Calculated properties

According to r2SCAN shifted to the HSE06 gap, orthorhombic Tm$_2$SrO$_4$ in Pnma (remark: 4f levels left out) has an E$_{onset}$ (direct absorption, α = 1/μm) of 6.10 eV, a theoretical absorption threshold measured from the band-gap energy of 0.72 eV, an E$_{onset}$ (direct absorption, α = 10/μm) of 6.53 eV, an α at 589 nm (direct transitions only) of 0.00 per μm and a η$_{max}$ of an ideal 0.5 μm thick solar cell (direct transitions only) of 0.0 %.
At the r2SCAN+rVV10 shifted to the HSE06 gap level, alpha-NaFeO2-type ErKSe$_2$ (remark: 4f levels left out) shows an E$_{onset}$ (direct absorption, α = 1/μm) of 3.70 eV, a theoretical absorption threshold measured from the band-gap energy of 0.95 eV, an E$_{onset}$ (direct absorption, α = 10/μm) of 3.76 eV, an α at 589 nm (direct transitions only) of 0.00 per μm and a η$_{max}$ of an ideal 0.5 μm thick solar cell (direct transitions only) of 0.4 %.
According to r2SCAN+rVV10 shifted to the HSE06 gap, orthorhombic Tl(acac) in Iba2 has an E$_{onset}$ (direct absorption, α = 1/μm) of 4.15 eV, a theoretical absorption threshold measured from the band-gap energy of 0.23 eV, an E$_{onset}$ (direct absorption, α = 10/μm) of 4.20 eV, an α at 589 nm (direct transitions only) of 0.00 per μm and a η$_{max}$ of an ideal 0.5 μm thick solar cell (direct transitions only) of 0.0 %.
At the r2SCAN shifted to the HSE06 gap level, jadeite (NaAlSi2O6) in C2/c shows an E$_{onset}$ (direct absorption, α = 1/μm) of 7.65 eV, a theoretical absorption threshold measured from the band-gap energy of 0.22 eV, an E$_{onset}$ (direct absorption, α = 10/μm) of 8.68 eV, an α at 589 nm (direct transitions only) of 0.00 per μm and a η$_{max}$ of an ideal 0.5 μm thick solar cell (direct transitions only) of 0.0 %.
According to r2SCAN shifted to the HSE06 gap, orthorhombic La$_3$SbO$_4$Cl$_4$ in Pmm2 has an E$_{onset}$ (direct absorption, α = 1/μm) of 4.94 eV, a theoretical absorption threshold measured from the band-gap energy of 0.24 eV, an E$_{onset}$ (direct absorption, α = 10/μm) of 5.35 eV, an α at 589 nm (direct transitions only) of 0.00 per μm and a η$_{max}$ of an ideal 0.5 μm thick solar cell (direct transitions only) of 0.0 %.
According to r2SCAN shifted to the HSE06 gap, CuGaAlO4 in P4122 has an E$_{onset}$ (direct absorption, α = 1/μm) of 3.84 eV, a theoretical absorption threshold measured from the band-gap energy of 0.02 eV, an E$_{onset}$ (direct absorption, α = 10/μm) of 4.66 eV, an α at 589 nm (direct transitions only) of 0.00 per μm and a η$_{max}$ of an ideal 0.5 μm thick solar cell (direct transitions only) of 0.1 %.
At the r2SCAN shifted to the HSE06 gap level, PrPO4 in P21/c (remark: 4f levels left out) shows an E$_{onset}$ (direct absorption, α = 1/μm) of 7.63 eV, a theoretical absorption threshold measured from the band-gap energy of 0.20 eV, an E$_{onset}$ (direct absorption, α = 10/μm) of 7.89 eV, an α at 589 nm (direct transitions only) of 0.00 per μm and a η$_{max}$ of an ideal 0.5 μm thick solar cell (direct transitions only) of 0.0 %.
At the r2SCAN+rVV10 shifted to the HSE06 gap level, monoclinic ordered Cs$_{0.5}$Rb$_{0.5}$InCl$_2$ in P2/m shows an E$_{onset}$ (direct absorption, α = 1/μm) of 3.98 eV, a theoretical absorption threshold measured from the band-gap energy of 0.69 eV, an E$_{onset}$ (direct absorption, α = 10/μm) of 4.34 eV, an α at 589 nm (direct transitions only) of 0.00 per μm and a η$_{max}$ of an ideal 0.5 μm thick solar cell (direct transitions only) of 0.3 %.
At the r2SCAN+rVV10 shifted to the HSE06 gap level, trigonal HfGa$_2$Br$_6$ in P$\bar{3}$1m shows an E$_{onset}$ (direct absorption, α = 1/μm) of 3.00 eV, a theoretical absorption threshold measured from the band-gap energy of 0.06 eV, an E$_{onset}$ (direct absorption, α = 10/μm) of 3.15 eV, an α at 589 nm (direct transitions only) of 0.00 per μm and a η$_{max}$ of an ideal 0.5 μm thick solar cell (direct transitions only) of 4.4 %.
At the r2SCAN+U shifted to the HSE06 gap level, trigonal Mn$_2$CdTl$_3$F$_9$ in P$\bar{3}$m1 shows an E$_{onset}$ (direct absorption, α = 1/μm) of 4.26 eV, a theoretical absorption threshold measured from the band-gap energy of 0.33 eV, an E$_{onset}$ (direct absorption, α = 10/μm) of 5.67 eV, an α at 589 nm (direct transitions only) of 0.00 per μm and a η$_{max}$ of an ideal 0.5 μm thick solar cell (direct transitions only) of 0.0 %.
According to r2SCAN shifted to the HSE06 gap, monoclinic FrS$_2$AtO$_8$ in C2/m has an E$_{onset}$ (direct absorption, α = 1/μm) of 4.37 eV, a theoretical absorption threshold measured from the band-gap energy of 0.43 eV, an E$_{onset}$ (direct absorption, α = 10/μm) of 4.62 eV, an α at 589 nm (direct transitions only) of 0.00 per μm and a η$_{max}$ of an ideal 0.5 μm thick solar cell (direct transitions only) of 0.0 %.
According to r2SCAN shifted to the HSE06 gap, rhombohedral barium metastannate in R$\bar{3}$ has an E$_{onset}$ (direct absorption, α = 1/μm) of 4.91 eV, a theoretical absorption threshold measured from the band-gap energy of 0.49 eV, an E$_{onset}$ (direct absorption, α = 10/μm) of 5.43 eV, an α at 589 nm (direct transitions only) of 0.00 per μm and a η$_{max}$ of an ideal 0.5 μm thick solar cell (direct transitions only) of 0.0 %.
At the r2SCAN+rVV10 shifted to the HSE06 gap level, monoclinic Ac$_2$CeNa$_3$S$_6$ in C2/m shows an E$_{onset}$ (direct absorption, α = 1/μm) of 3.17 eV, a theoretical absorption threshold measured from the band-gap energy of 0.05 eV, an E$_{onset}$ (direct absorption, α = 10/μm) of 5.46 eV, an α at 589 nm (direct transitions only) of 0.00 per μm and a η$_{max}$ of an ideal 0.5 μm thick solar cell (direct transitions only) of 1.6 %.
According to r2SCAN+rVV10 shifted to the HSE06 gap, monoclinic Dy$_2$SmNa$_3$Se$_6$ in C2/m (remark: 4f levels left out) has an E$_{onset}$ (direct absorption, α = 1/μm) of 3.49 eV, a theoretical absorption threshold measured from the band-gap energy of 0.91 eV, an E$_{onset}$ (direct absorption, α = 10/μm) of 3.57 eV, an α at 589 nm (direct transitions only) of 0.00 per μm and a η$_{max}$ of an ideal 0.5 μm thick solar cell (direct transitions only) of 1.0 %.
According to r2SCAN shifted to the HSE06 gap, CuEr₃GeS₇ in #173 (remark: 4f levels left out) has an E$_{onset}$ (direct absorption, α = 1/μm) of 3.05 eV, a theoretical absorption threshold measured from the band-gap energy of 0.29 eV, an E$_{onset}$ (direct absorption, α = 10/μm) of 3.57 eV, an α at 589 nm (direct transitions only) of 0.00 per μm and a η$_{max}$ of an ideal 0.5 μm thick solar cell (direct transitions only) of 3.9 %.
At the r2SCAN shifted to the HSE06 gap with spin–orbit coupling level, trigonal LaCaTlCl$_6$ in P$\bar{3}$1c shows an E$_{onset}$ (direct absorption, α = 1/μm) of 5.57 eV, a theoretical absorption threshold measured from the band-gap energy of 0.36 eV, an E$_{onset}$ (direct absorption, α = 10/μm) of 5.93 eV, an α at 589 nm (direct transitions only) of 0.00 per μm and a η$_{max}$ of an ideal 0.5 μm thick solar cell (direct transitions only) of 0.0 %.